When Sr2IrB10 (space group #55) is calculated with r²SCAN, the distance between nearest boron atoms is 1.71 angstrom, the minimum Ir–B interatomic distance is 2.23 angstrom and the minimum Sr–B interatomic distance is 2.98 angstrom.
We ran r²SCAN on CdH2P2O7 (space group #15) and found that its minimum H–O interatomic distance is 1.01 angstrom, its minimum P–O interatomic distance is 1.48 angstrom and its minimum Cd–O interatomic distance is 2.19 angstrom.